First-principles data

| crystal | symmetry | theory | ΔE_mix vs. I4/mmm TiCo3 and I4/mmm TaCo3 [meV atom⁻¹] | polycrystalline Poisson's ratio ν (Hill average) | longitudinal acoustic velocity (polycrystalline average) [km s⁻¹] | aggregate shear-wave velocity VS [km s⁻¹] | Debye temperature (elastic) [K] |
|---|---|---|---|---|---|---|---|
| TaTi3Co12 | Immm | DFT-PBEsol | 2.197 | 0.320 | 5.952 | 3.065 | 453.6 |